First-principles data

We ran r²SCAN on In3Ga3AsSb5 (Cm, #8) and found that its energy of mixing ΔE_mix (reference states: Ga6AsSb5 and In6AsSb5, both in space group Cm) is 12.74 meV atom⁻¹.